Computed values

| Crystal | Space group | Method | Result |
|---|---|---|---|
| TaVSi3C5 | Cm | r2SCAN meta-GGA | mass density 5.510 g cm⁻³; mean NN distance 1.910 Å; a-axis length 10.44 Å; cell parameter along the b axis 3.155 Å; unit cell dimension c 7.932 Å; angle β between the conventional lattice vectors a and c 119.8 ° |
| AgCd2AlS4 | I-42m | PET-MAD-S 1.6+D3(BJ) (machine-learned potential) | G_VRH 17.74 GPa; modulus of elasticity (Hill average) 48.80 GPa; C11 82.36 GPa; C12 58.36 GPa; C13 58.36 GPa; C33 72.81 GPa |